Calculated properties

crystal & case & functional & remark & result \\
\hline
Cu adatom on fcc Cu(311) & bulk-truncated surface, enlarged supercell with 165 sites & PBEsol & not checked against measurements & formation energy E_f, bulk reference 0.24 eV \\
O-site F dopant in amorphous InGaZnO (In/Ga/Zn = 4/2/3) & O site with d(O–Zn) = 2.08 Å and d(O–In) = 2.11, 2.18, 2.21 Å in the defect-free cell & HSE06 & a learned potential made the glass; not checked against measurements; one site in one model & energy of the oxygen vacancy filling reaction with half a molecule of F2 (defect charge 0 unfilled and +1 filled, Fermi level at the conduction band minimum, negative if favoured) -4.72 eV; energy of the oxygen vacancy filling reaction with half a molecule of F2 (defect charge +2 unfilled and +1 filled, Fermi level at the conduction band minimum, negative if favoured) -4.57 eV \\